DFT results

ordered Sc0.625Al0.375N [P-6m2, hexagonal], ordered, space group P-6m2, 25% unlike pairs | LDA (remark: doubtful: it includes the strain energy of another functional's geometry) | energy difference ΔE with respect to the P-6m2 arrangement having 75% dissimilar-atom pairs -43.16 meV/atom